First-principles data

a two-atom system of uncharged Ne and Mn in free space (lowest electronic state found, relative to the separate atoms) was studied in scalar-relativistic CCSD(T) (remark: not checked against measurements), where its pair interaction energy at an interatomic distance of 0.125 Å equals 12099.1 eV, its pair interaction energy at an interatomic distance of 0.15 Å equals 8755.3 eV, its pair interaction energy at an interatomic distance of 0.2 Å equals 4981.8 eV, its pair interaction energy at an interatomic distance of 0.25 Å equals 3106.4 eV, its pair interaction energy at an interatomic distance of 0.3 Å equals 2088.3 eV and its pair interaction energy at an interatomic distance of 0.35 Å equals 1470.6 eV.
a two-atom system of uncharged Ar and Sc in free space (lowest electronic state found, relative to the separate atoms) was studied in scalar-relativistic CCSD(T) (remark: not checked against measurements), where its pair interaction energy at an interatomic distance of 1.8 Å equals 5.369 eV, its pair interaction energy at an interatomic distance of 2 Å equals 2.617 eV, its pair interaction energy at an interatomic distance of 2.2 Å equals 1.348 eV, its pair interaction energy at an interatomic distance of 2.4 Å equals 0.753 eV, its pair interaction energy at an interatomic distance of 2.6 Å equals 0.466 eV and its pair interaction energy at an interatomic distance of 2.8 Å equals 0.309 eV.
a two-atom system of uncharged H and Cl in free space (lowest electronic state found, relative to the separate atoms) was studied in scalar-relativistic Hartree-Fock (remark: not checked against measurements), where its pair interaction energy at an interatomic distance of 0.25 Å equals 287.0 eV, its pair interaction energy at an interatomic distance of 0.3 Å equals 204.0 eV, its pair interaction energy at an interatomic distance of 0.35 Å equals 149.7 eV, its pair interaction energy at an interatomic distance of 0.4 Å equals 111.1 eV, its pair interaction energy at an interatomic distance of 0.45 Å equals 82.55 eV and its pair interaction energy at an interatomic distance of 0.5 Å equals 61.08 eV.
Within scalar-relativistic MP2, a two-atom system of uncharged K and Hf in free space (lowest electronic state found, relative to the separate atoms) (remark: not checked against measurements; lacks spin-orbit coupling, which matters here) is found to have a pair interaction energy at an interatomic distance of 1.6 Å of 14.49 eV, a pair interaction energy at an interatomic distance of 1.8 Å of 7.207 eV, a pair interaction energy at an interatomic distance of 2 Å of 4.036 eV, a pair interaction energy at an interatomic distance of 2.2 Å of 2.288 eV, a pair interaction energy at an interatomic distance of 2.4 Å of 1.415 eV and a pair interaction energy at an interatomic distance of 2.6 Å of 0.983 eV.
Within scalar-relativistic PBE0, a two-atom system of uncharged Si and S in free space (lowest electronic state found, relative to the separate atoms) (remark: not checked against measurements) is found to have a pair interaction energy at an interatomic distance of 1.5 Å of -0.297 eV and a pair interaction energy at an interatomic distance of 1.6 Å of -3.283 eV.
a two-atom system of uncharged O and Mg in free space (lowest electronic state found, relative to the separate atoms) was studied in scalar-relativistic r2SCAN (remark: not checked against measurements), where its pair interaction energy at an interatomic distance of 0.07 Å equals 12393.9 eV, its pair interaction energy at an interatomic distance of 0.1 Å equals 7348.1 eV, its pair interaction energy at an interatomic distance of 0.125 Å equals 5156.7 eV, its pair interaction energy at an interatomic distance of 0.15 Å equals 3806.2 eV, its pair interaction energy at an interatomic distance of 0.2 Å equals 2302.8 eV and its pair interaction energy at an interatomic distance of 0.25 Å equals 1507.8 eV.
an isolated pair of neutral He and Tl atoms (lowest electronic state found, relative to the separate atoms) was studied in scalar-relativistic r2SCAN (remark: not checked against measurements; lacks spin-orbit coupling, which matters here), where its pair interaction energy at an interatomic distance of 1.2 Å equals 12.26 eV, its pair interaction energy at an interatomic distance of 1.3 Å equals 8.368 eV, its pair interaction energy at an interatomic distance of 1.4 Å equals 5.771 eV, its pair interaction energy at an interatomic distance of 1.5 Å equals 4.014 eV, its pair interaction energy at an interatomic distance of 1.6 Å equals 2.809 eV and its pair interaction energy at an interatomic distance of 1.8 Å equals 1.389 eV.
Within scalar-relativistic MP2, a two-atom system of uncharged Cu and Cd in free space (lowest electronic state found, relative to the separate atoms) (remark: not checked against measurements) is found to have a pair interaction energy at an interatomic distance of 2.4 Å of -0.436 eV.
Within scalar-relativistic CCSD(T), an isolated neutral Sc–Sc atom pair (lowest electronic state found, relative to the separate atoms) (remark: not checked against measurements) is found to have a pair interaction energy at an interatomic distance of 0.6 Å of 538.7 eV, a pair interaction energy at an interatomic distance of 0.7 Å of 320.2 eV, a pair interaction energy at an interatomic distance of 0.8 Å of 191.1 eV, a pair interaction energy at an interatomic distance of 0.9 Å of 121.1 eV, a pair interaction energy at an interatomic distance of 1 Å of 80.66 eV and a pair interaction energy at an interatomic distance of 1.1 Å of 53.36 eV.
a two-atom system of uncharged H and Kr in free space (lowest electronic state found, relative to the separate atoms) was studied in scalar-relativistic LDA (remark: not checked against measurements), where its pair interaction energy at an interatomic distance of 1.2 Å equals 4.294 eV, its pair interaction energy at an interatomic distance of 1.3 Å equals 3.039 eV, its pair interaction energy at an interatomic distance of 1.4 Å equals 2.164 eV, its pair interaction energy at an interatomic distance of 1.5 Å equals 1.538 eV, its pair interaction energy at an interatomic distance of 1.6 Å equals 1.084 eV and its pair interaction energy at an interatomic distance of 1.8 Å equals 0.513 eV.
a two-atom system of uncharged Ne and Co in free space (lowest electronic state found, relative to the separate atoms) was studied in scalar-relativistic CCSD(T) (remark: not checked against measurements; less sure, as one determinant describes the pair poorly), where its pair interaction energy at an interatomic distance of 1.6 Å equals 3.034 eV and its pair interaction energy at an interatomic distance of 1.8 Å equals 1.612 eV.
Within scalar-relativistic CCSD(T), an isolated pair of neutral Se and Re atoms (lowest electronic state found, relative to the separate atoms) (remark: not checked against measurements; lacks spin-orbit coupling, which matters here) is found to have a pair interaction energy at an interatomic distance of 1 Å of 201.4 eV, a pair interaction energy at an interatomic distance of 1.1 Å of 127.9 eV, a pair interaction energy at an interatomic distance of 1.2 Å of 81.61 eV, a pair interaction energy at an interatomic distance of 1.3 Å of 51.76 eV, a pair interaction energy at an interatomic distance of 1.4 Å of 31.75 eV and a pair interaction energy at an interatomic distance of 1.5 Å of 18.78 eV.
a two-atom system of uncharged He and Ta in free space (lowest electronic state found, relative to the separate atoms) was studied in scalar-relativistic LDA (remark: not checked against measurements), where its pair interaction energy at an interatomic distance of 0.1 Å equals 9052.7 eV, its pair interaction energy at an interatomic distance of 0.125 Å equals 6195.8 eV, its pair interaction energy at an interatomic distance of 0.15 Å equals 4437.2 eV, its pair interaction energy at an interatomic distance of 0.2 Å equals 2464.4 eV, its pair interaction energy at an interatomic distance of 0.25 Å equals 1491.0 eV and its pair interaction energy at an interatomic distance of 0.3 Å equals 969.4 eV.
Within scalar-relativistic r2SCAN, a two-atom system of uncharged Lu and Bi in free space (lowest electronic state found, relative to the separate atoms) (remark: not checked against measurements; lacks spin-orbit coupling, which matters here) is found to have a pair interaction energy at an interatomic distance of 1.2 Å of 144.9 eV, a pair interaction energy at an interatomic distance of 1.3 Å of 96.62 eV, a pair interaction energy at an interatomic distance of 1.4 Å of 64.88 eV, a pair interaction energy at an interatomic distance of 1.5 Å of 43.48 eV, a pair interaction energy at an interatomic distance of 1.6 Å of 28.93 eV and a pair interaction energy at an interatomic distance of 1.8 Å of 12.24 eV.
an isolated pair of neutral B and Ni atoms (lowest electronic state found, relative to the separate atoms) was studied in scalar-relativistic MP2 (remark: not checked against measurements), where its pair interaction energy at an interatomic distance of 0.1 Å equals 9939.0 eV, its pair interaction energy at an interatomic distance of 0.125 Å equals 6924.0 eV, its pair interaction energy at an interatomic distance of 0.15 Å equals 5039.7 eV, its pair interaction energy at an interatomic distance of 0.2 Å equals 2876.7 eV, its pair interaction energy at an interatomic distance of 0.25 Å equals 1763.2 eV and its pair interaction energy at an interatomic distance of 0.3 Å equals 1148.9 eV.
Within scalar-relativistic LDA, a two-atom system of uncharged Ca and Nb in free space (lowest electronic state found, relative to the separate atoms) (remark: not checked against measurements) is found to have a pair interaction energy at an interatomic distance of 1.2 Å of 50.34 eV, a pair interaction energy at an interatomic distance of 1.3 Å of 32.27 eV, a pair interaction energy at an interatomic distance of 1.4 Å of 20.26 eV, a pair interaction energy at an interatomic distance of 1.5 Å of 12.31 eV, a pair interaction energy at an interatomic distance of 1.6 Å of 7.127 eV and a pair interaction energy at an interatomic distance of 1.8 Å of 1.676 eV.
a two-atom system of uncharged Br and Ru in free space (lowest electronic state found, relative to the separate atoms) was studied in scalar-relativistic r2SCAN (remark: not checked against measurements), where its pair interaction energy at an interatomic distance of 2.2 Å equals -3.178 eV.
Within scalar-relativistic CCSD(T), a two-atom system of uncharged Sb and Hg in free space (lowest electronic state found, relative to the separate atoms) (remark: not checked against measurements) is found to have a pair interaction energy at an interatomic distance of 1.5 Å of 40.37 eV, a pair interaction energy at an interatomic distance of 1.6 Å of 26.47 eV, a pair interaction energy at an interatomic distance of 1.8 Å of 11.38 eV, a pair interaction energy at an interatomic distance of 2 Å of 4.868 eV, a pair interaction energy at an interatomic distance of 2.2 Å of 2.132 eV and a pair interaction energy at an interatomic distance of 2.4 Å of 1.071 eV.
an isolated neutral Ru–Ru atom pair (lowest electronic state found, relative to the separate atoms) was studied in scalar-relativistic r2SCAN (remark: not checked against measurements), where its pair interaction energy at an interatomic distance of 1.3 Å equals 36.26 eV, its pair interaction energy at an interatomic distance of 1.4 Å equals 19.37 eV, its pair interaction energy at an interatomic distance of 1.5 Å equals 9.301 eV, its pair interaction energy at an interatomic distance of 1.6 Å equals 3.488 eV, its pair interaction energy at an interatomic distance of 1.8 Å equals -1.249 eV and its pair interaction energy at an interatomic distance of 2 Å equals -2.641 eV.
a two-atom system of uncharged N and V in free space (lowest electronic state found, relative to the separate atoms) was studied in scalar-relativistic r2SCAN (remark: not checked against measurements; r2SCAN's free V atom has a configuration that isn't the lowest in CCSD(T)), where its pair interaction energy at an interatomic distance of 0.7 Å equals 110.3 eV, its pair interaction energy at an interatomic distance of 0.8 Å equals 59.10 eV, its pair interaction energy at an interatomic distance of 0.9 Å equals 30.72 eV, its pair interaction energy at an interatomic distance of 1 Å equals 15.01 eV, its pair interaction energy at an interatomic distance of 1.1 Å equals 5.904 eV and its pair interaction energy at an interatomic distance of 1.2 Å equals 0.503 eV.
an isolated pair of neutral He and Kr atoms (lowest electronic state found, relative to the separate atoms) was studied in scalar-relativistic CCSD(T) (remark: the same calculation in r2SCAN missed its lab check on noble gases' repulsion below 80 eV), where its pair interaction energy at an interatomic distance of 2.4 Å equals 0.209 eV, its pair interaction energy at an interatomic distance of 2.6 Å equals 0.090 eV, its pair interaction energy at an interatomic distance of 2.8 Å equals 0.035 eV and its pair interaction energy at an interatomic distance of 3 Å equals 0.010 eV.
a two-atom system of uncharged H and V in free space (lowest electronic state found, relative to the separate atoms) was studied in scalar-relativistic MP2 (remark: not checked against measurements), where its pair interaction energy at an interatomic distance of 0.05 Å equals 4680.4 eV, its pair interaction energy at an interatomic distance of 0.07 Å equals 2980.5 eV, its pair interaction energy at an interatomic distance of 0.1 Å equals 1775.1 eV, its pair interaction energy at an interatomic distance of 0.125 Å equals 1257.6 eV, its pair interaction energy at an interatomic distance of 0.15 Å equals 939.2 eV and its pair interaction energy at an interatomic distance of 0.2 Å equals 577.7 eV.
Within scalar-relativistic Hartree-Fock, a two-atom system of uncharged Cr and Lu in free space (lowest electronic state found, relative to the separate atoms) (remark: not checked against measurements) is found to have a pair interaction energy at an interatomic distance of 0.3 Å of 9453.6 eV, a pair interaction energy at an interatomic distance of 0.35 Å of 6281.0 eV, a pair interaction energy at an interatomic distance of 0.4 Å of 4256.5 eV, a pair interaction energy at an interatomic distance of 0.45 Å of 2947.1 eV, a pair interaction energy at an interatomic distance of 0.5 Å of 2095.2 eV and a pair interaction energy at an interatomic distance of 0.6 Å of 1130.3 eV.
Within scalar-relativistic CCSD(T), an isolated pair of neutral Sc and Lu atoms (lowest electronic state found, relative to the separate atoms) (remark: not checked against measurements; less sure, as one determinant describes the pair poorly) is found to have a pair interaction energy at an interatomic distance of 2.4 Å of -0.081 eV.